Compound & Symmetry & Case & Functional & Electron affinity [eV] \\
\hline
AlB$_3$N$_2$P$_2$(010) & Cm & 4.6 Å slab & PBE+D3 & 5.01 \\